Simulation summary

crystal; space group; case; theory; remark; result
tetragonal GeSi₃O₈; P4̄, no. 81; -; r²SCAN; -; "theoretical maximum gap around the Fermi energy 5.835 eV; theoretical HOMO-LUMO gap 5.835 eV"
trigonal PdAgCuIn; P3m1, no. 156; (112̄0) surface plane, film thickness 4.6 Å; PBE; doubtful; mean density of states in a window of roughly ±0.2 eV centred on EF 0.605 states/eV per atom